{"compound": "CuBe", "space_group": "R-3m", "method": "PBEsol", "crystal density [g/cm^3]": 6.31, "formation energy with respect to competing phases [meV per atom]": 49, "electronic DOS g(E_F) [per eV per atom]": 0.31}
{"compound": "(310) TiHfO surface", "space_group": "Cmmm, no. 65", "method": "r²SCAN", "specific surface energy [J m-2]": 1.92}
{"compound": "AgSr3HBrF3", "space_group": "Imm2, no. 44", "method": "r²SCAN", "ΔE_f [eV/atom]": -2.59}
{"compound": "SrBr2", "space_group": "Pbca", "method": "G0W0@r2SCAN (with r2SCAN's spin-orbit coupling added)", "minimum vertical band gap from one-shot GW with spin-orbit coupling [eV]": 6.98, "computed energy difference between the lowest direct and fundamental quasiparticle gaps (G₀W₀ including spin–orbit coupling) [eV]": 0.00}